## a Ga dangling bond (backed by three N) near the interface of SiO2 on the polar faces of Al0.25Ga0.75N, 0.6 Å into the Al0.25Ga0.75N from interface 1, the metal face, (0001), of Al0.25Ga0.75N against SiO2, total charge 0, reaction: among the atoms of Ga• + NH3, a step that breaks N-H and forms Ga-H
DFT (r2SCAN) results
remark: one path at one site in one model; not checked against measurements
EIS relative to neutral DB + NH3(g): -1.22 eV
energy of the final state with respect to the neutral dangling bond plus free NH3: 0.05 eV

## SiO2/Si0.5Ge0.5(001) interface with the Si0.5Ge0.5 strained to Si, Si dangling bond (backed by two Si and one Ge, a model of the Pb1 centre) near the interface, 1.0 Å into the Si0.5Ge0.5 from interface 1, total charge 0, reaction: Si• + NH3 → Si-NH2 + H
DFT (r2SCAN) results
remark: one path at one site in one model; the bonds that change differ from those named; the released atom ends up bonded, not free; not checked against measurements
EIS relative to neutral DB + NH3(g): 0.00 eV
apparent activation energy relative to the separated neutral dangling bond and gas-phase NH3: 1.67 eV